DFT results

According to r²SCAN, cobalt substituted for silicon at the (011) twin boundary in MnP-structured NiSi (1.51 solute atoms per nm²) (remark: the solute's site lies off the boundary plane) has a minimum Co–Ni separation of 2.40 angstrom, a minimum Co–Si separation of 2.47 angstrom, a Bader charge qB of the Co impurity of 0.24 e, a Δδn (normal expansion, relative to clean GB) of -0.03 angstrom and a cobalt solute magnetic moment of 1.88 Bohr magnetons.